Calculated properties

Q: What does DFT-r2SCAN give for a free-standing 3.03 nm thick (111) film of OsAl (space group Pm-3m) (35 atomic layers, both faces Al-terminated, 300 K, current along [1-21]) (remark: not checked against measurements)?
A: The width-normalised ballistic conductance for a chemical potential shift of -0.2 eV is 35.9 G₀/nm, the width-normalised ballistic conductance for a chemical potential shift of -0.1 eV is 36.7 G₀/nm, the width-normalised ballistic conductance for a chemical potential shift of +0.1 eV is 31.2 G₀/nm and the width-normalised ballistic conductance for a chemical potential shift of +0.2 eV is 29.9 G₀/nm.

Q: What does r2SCAN+rVV10 give for a loss peak (mostly the O-H stretch of weakly hydrogen-bonded OH bonded to Si) in the infrared difference spectrum (after less before, reacting groups only, field normal to the surface, 20 cm-1 line width) of the step O-H* + SiMe3(NMe2) → O-SiMe3* + HNMe2 on α-cristobalite SiO2(101) with 4.9 single silanols per nm² (1.6 nm² cell) (remark: not checked against measurements; the product may have lower forms)?
A: The lost infrared intensity, normalised to one cell and quoted for a single line of matching height is 36 km/mol.

Q: What does CCSD(T) with measured sublimation enthalpies and rev-vdW-DF2's formation energy of the solid give for the reaction Ti(N(CH3)2)4(g) + 2 SiH3Cl(g) → TiSi2(s) + 2 HN(CH3)2(g) + 2 CH3NCH2(g) + 2 H2(g) + 2 HCl(g)?
A: The enthalpy of reaction at 298 K is 3.17 eV.

Q: What does HISS + one-dimensional multiphonon theory with HSE06 coupling give for technetium incorporated on the zirconium sublattice in monoclinic zirconia (space group P21/c) (spin magnetic moments of 1 and 0 μB in charge states -4 and -5, respectively) (remark: one charge is never the lowest (negative U); the repulsion is overstated; such values missed their lab check badly, and real capture can be far faster)?
A: The direct nonradiative multiphonon electron capture cross section at room temperature, initial charge state -4 is 4.4e-22 cm².

Q: What does r2SCAN + one-dimensional multiphonon theory with HSE06 coupling give for vanadium incorporated on the hafnium sublattice in zircon-type hafnium silicate (spin magnetic moments of 1 and 2 μB in charge states 0 and -1, respectively) (remark: the carrier changes its orbital on the way; from an extrapolated curve; other routes probably dominate; depends on where the coupling is taken; such values missed their lab check badly, and real capture can be far faster)?
A: The direct multiphonon hole capture cross-section at room temperature, charge state -1 is 2.3e-20 cm².

Q: What does DFT-r2SCAN give for In-site-doped In2O3 (Ia-3) with [Si]/([Si] + [In]) = 1.56% (4.8×10²⁰ cm⁻³) (charge-neutral periodic doping, site bonded to 6 oxygen atoms, cell fixed to the undoped r2SCAN lattice, dopant site symmetry -3, no spin-orbit interaction) (remark: not checked against measurements; another form is close in energy, and other methods may prefer it)?
A: The Fermi energy measured from the bottom of the conduction band for rigid filling of the undoped host bands with as many electrons is 0.845 eV and the density of states at the Fermi energy for a rigid-band model of the pristine host with equal electron density is 1.1e+21 per eV per cm³.

Task: estimate the DFT-r2SCAN result for the In impurity at the Mo(110)/bcc-Ta(110) coincidence-site-lattice interface (1 solute per 0.63 nm², 9:8 surface unit cell match, twist angle 19.5°, Ta strain 1.1% and 1.1%) (remark: this method missed its lab check; an idealized interface, with no sites tried inside the Ta; an atom of the conductor has entered the other material).
Answer: Rice-Wang embrittlement energy per solute atom, signed negative for embrittlers and positive for cohesion enhancers, solute ending up on the Mo fracture surface -2.71 eV and change in ideal work of separation per area, solute remaining on the Mo surface -0.69 J/m2

Task: estimate the r2SCAN+rVV10 result for SnS2 (tin disulfide) (space group P-3m1) (1T, tension along [2-1-10], other stresses relaxed) (remark: past the first instability in r2SCAN+rVV10).
Answer: ΔV/V_0 at 17.5% tensile strain 5.2 %, ΔV/V_0 at 20% tensile strain 5.8 %, ΔV/V_0 at 22.5% tensile strain 6.4 %, ΔV/V_0 at 25% tensile strain 6.7 %, ΔV/V_0 at 27.5% tensile strain 7.2 % and ΔV/V_0 at 30% tensile strain 7.7 %

Task: estimate the DFT-r2SCAN result for Sb on Si's site next to interstitial C in diamond cubic Si (space group Fd-3m) (net spin 1 μB at charge 0 and 0 μB at charge -1) (remark: one charge would lose its carrier to a band; such values missed their lab check).
Answer: Franck–Condon relaxation energy in charge state 0 after a vertical transition from charge state -1 0.15 eV, S (q = 0, from the q = -1 geometry) 12, ħΩ (charge 0, 0/-1 configuration coordinate) 13 meV, Franck–Condon relaxation energy in charge state -1 after a vertical transition from charge state 0 0.12 eV, S (q = -1, from the q = 0 geometry) 8.6 and ħΩ (charge -1, 0/-1 configuration coordinate) 14 meV

Q: What does r2SCAN+rVV10 give for one Kr atom in InGaZnO4 in non-crystalline form (guest in the most stable position of one cell, its centre 1.2 Å from the nearest atom of the empty glass, nearest guest–host pair Kr–O at 2.70 Å) (remark: not checked against measurements; a learned potential made the glass; bonds of the glass change)?
A: The E_sol (vs. free gas, < 0 if bound) is 1.84 eV and the zero-point energy (ZPE) contribution to the energy of solution is 0.02 eV.

Task: estimate the LAK on r2SCAN geometries result for an O atom (bonded to 3 In and 1 Zn; 3.00 Å from the defect) at an O vacancy (charge 0; the missing O was bonded to 3 In; nearest metals In at 1.7 Å, In at 2.1 Å, In at 2.5 Å, In at 3.1 Å and In at 3.1 Å) in amorphous InGaZnO_x (In/Ga/Zn molar ratio 4/1/1) (remark: such values missed their lab check; a learned potential made the glass; it may ionize in a larger cell; the sign means little, as η is near 1).
Answer: nuclear quadrupole coupling constant C_Q of ¹⁷O 2.26 MHz

Task: estimate the optB88-vdW//rev-vdW-DF2 result for the reaction Ru(acac)2(CO)2* → Ru(acac)(CO)2* + acac* on Ru(10-15) (acac: acetylacetonate) (remark: the same calculation in rev-vdW-DF2 missed its lab check; the barrier may be far too high, as the path may not begin at the reactant's lowest pose; DFT didn't follow the whole path).
Answer: transition-state energy relative to the adsorbed reactant 0.22 eV

Task: estimate the DFT-r2SCAN result for cubic BN (F-43m) with Se on 3.12% of the N sites (2.7×10²¹ cm⁻³) (periodic array of neutral dopants, at the undoped r2SCAN lattice, no spin-orbit coupling) (remark: not checked against measurements).
Answer: valence-band shift ΔE_v relative to the undoped crystal, aligned at the host cores 0.153 eV, spectral weight retained by the valence band edge 89 %, fraction of the valence band edge state on selenium 9.0 %, dopant-induced CB edge shift (host-core reference) -0.223 eV, spectral weight retained by the conduction band edge 98 % and fraction of the conduction band edge state on selenium 5.9 %

Task: estimate the HISS result for a near-interfacial C_i defect in the SiO2-on-4H-SiC(11-20) structure (in amorphous SiO2, 2.5 Å from interface 2, coordinated by 2 O and 1 Si in charge state +2 and by 2 O and 1 Si in charge state -2) (remark: one site in one model; shallow levels aren't counted; includes a wider rearrangement of the stack; its rebonding leaves an atom further out short of a bond; the defect moves or rebonds away from this site).
Answer: equilibrium defect charge at E_F − E_V = 0, referenced to the 4H-SiC valence band 1 e and equilibrium charge state at E_F = E_C in 4H-SiC -2 e

Task: estimate the PBEsol on r2SCAN geometries result for palladium incorporated on the carbon sublattice in TaC (tantalum carbide) (space group Fm-3m) (remark: not checked against measurements).
Answer: Pd impurity formation energy, referenced to bulk Pd and diamond 3.90 eV

Task: estimate the PBE0-D3(BJ)/SMD//B3LYP-D4 result for the aqueous reaction of the OH⁻ ion with Hf(OH)3-NHHf(OH)3 (a model cluster for the oxidised surface of hafnium nitride) that breaks the Hf–N bond (3 extra explicit H2O, [etchant] = 1 M, hydrolysis pathway) (remark: this method missed its lab check; includes the metal's uptake of water; the metal may hold too few waters; forms with a further bridge, which can be much lower, were left out).
Answer: free energy of the pre-reaction complex with respect to the isolated reactants at 25 °C -173.1 kJ/mol, ΔG_TS relative to the free reactants for Hf–N bond scission at 25 °C -120.6 kJ/mol and ΔG of the product complex vs. separated reactants (25 °C) -204.2 kJ/mol

Task: estimate the transition-state theory with Eckart tunneling on r2SCAN-D4//ωB97X-D3(BJ) result for the homogeneous gas-phase protolytic reaction between RhCl3F3 and HCl producing RhCl4F2 and HF (remark: the same calculation in ωB97M-V missed its lab check on rates; a ground state's spin is unsure; a species has a lower, rearranged form; overstated, as the saddle lies below the reactants).
Answer: log10 of the bimolecular rate constant in cm³/(molecule·s) at 100 °C (high-pressure limit) -16.4, log10 of the bimolecular rate constant in cm³/(molecule·s) at 200 °C (high-pressure limit) -15.6, log10 of the bimolecular rate constant in cm³/(molecule·s) at 300 °C (high-pressure limit) -15.1 and log10 of the bimolecular rate constant in cm³/(molecule·s) at 400 °C (high-pressure limit) -14.7

Q: What does PBEsol on HSE06 geometries give for a defect pair of manganese incorporated on the gallium sublattice and a gallium vacancy in wurtzite gallium nitride (space group P63mc) (charge -3, spin 2, about Cs symmetry, nucleus: Mn with 4 N at 1.83 to 2.07 Å, part of the defect and with the most spin) (remark: may be spin-contaminated)?
A: The Voronoi spin population of the atom is 3.621 electrons.

Q: What does HSE06 on r2SCAN geometries give for an O atom (bonded to 4 Zn at 1.92 to 2.07 Å) in amorphous In-Zn-O with In:Zn = 1:3 (undefected host, quenched structure no. 7) (remark: such values missed their lab check; a learned potential made the glass; the sign means little, as η is near 1)?
A: The nuclear quadrupole coupling constant C_Q of ¹⁷O is -2.17 MHz.

Task: estimate the HSE06 on r2SCAN geometries result for an O atom (bonded to 1 In and 2 Ga; 3.26 Å from the defect) at an O vacancy (charge 0; the missing O was bonded to 2 In and 2 Ga; nearest metals Ga at 1.6 Å, In at 1.8 Å, In at 2.5 Å, Ga at 2.8 Å and Zn at 2.9 Å) in amorphous InGaZnO_x (In/Ga/Zn molar ratio 2/3/1) (remark: such values missed their lab check; a learned potential made the glass).
Answer: nuclear quadrupole coupling constant C_Q of ¹⁷O 5.88 MHz

Q: What does LC-ωPBE-D3(BJ)/SMD//B3LYP-D4 give for the aqueous cleavage of the Si-Si bond of SiH2(SiH3)-SiH3 (a cluster model of silicon) by OH⁻ (4 further explicit waters, etchant at 1 mol/L, associative path) (remark: this method missed its lab check)?
A: The Gibbs free energy of activation ΔG‡ at 25 °C for the greatest climb from the reactants or any previously reached minimum is 69.8 kJ/mol and the lg(k/s⁻¹) per bond from Eyring theory at 25 °C and c(etchant) = 1 mol/L is 0.6.

Task: estimate the DFT-r2SCAN result for a defect pair of a selenium vacancy and the hydrogen interstitial in zinc-blende ZnSe (charge -1, C2v symmetry, atom: the defect's H, with 2 Zn as neighbours) (remark: the cell may be too small).
Answer: on-site force constant along the stiffest axis (all other atoms fixed) 7.21 eV/Å², second-largest eigenvalue of the single-atom Hessian (all other atoms frozen) 1.66 eV/Å², on-site IFC (softest axis, other atoms fixed) 1.24 eV/Å² and harmonic ZPE(H) − ZPE(D) 48 meV

Task: estimate the rev-vdW-DF2 result for the band of the Si-H stretch of SiH bonded to three C (4 modes per cell) at the reacting site after the step Si-H* + Hf(NMe2)4 → Si-Hf(NMe2)3* + HNMe2 on hydrogen-terminated Si-face 4H-SiC(0001) surface (one H on each surface Si) (supercell cross-section 1.0 nm²) (remark: the product may have lower forms).
Answer: intensity-weighted harmonic frequency ΣI_iω_i/ΣI_i 2084 cm-1

Task: estimate the ωB97X-D3(BJ) result for the product complex for the gas-phase protonolysis reaction Si(OCH3)2(OH)2 + H2O → Si(OCH3)(OH)3 + CH3OH (S = 0).
Answer: ΔS with respect to the free reactants at 298 K and 1 bar -140.8 J/(mol K) and q_Hirshfeld (first reactant fragment) -0.02 e